Simulation summary

Formula; Symmetry; Case; Theory; Length of the Si–P bond at the defect center in a supercell of 64 lattice sites with single-k-point sampling [Å]; Total spin moment m_spin [μ_B]
diamond-cubic germanium; Fd-3m, No. 227; Si_Ge–P_Ge complex, at the measured lattice, charge +1, C3v symmetry; r2SCAN meta-GGA; 2.349; 0